[r2SCAN ΔSCF on r2SCAN+rVV10 geometries] uncovered (111) face of rhodium, surface Rh atom (bonded to 9 Rh, and to C and Co of the adsorbate; 0.2 Å above the adsorbate-free surface's top heavy atom; one of 2 alike) beside intact adsorbed CoCp2, adsorbate coverage of 1.01 per nm² (remark: its lab check passed, but had no case like this; partly dissociated, with a bond stretched by over 18%; includes a rearrangement of the slab): Rh 3d5/2 BE (vs. E_F, one-point calibration to experiment) = 307.00 eV, Rh 3d5/2 chemical shift referenced to the substrate's own Rh 3d5/2 line = -0.22 eV, Rh 3d5/2 CLS in the initial-state approximation, relative to the substrate peak = -0.38 eV, final-state relaxation term in BE(Rh 3d5/2) − BE(substrate Rh 3d5/2) = 0.16 eV